gaseous NbCl4(NEtMe), name: tetrachloro(ethylmethylamido)niobium by ωB97M-V//ωB97X-D3(BJ) → ΔE for anion relaxation from the neutral equilibrium structure -0.36 eV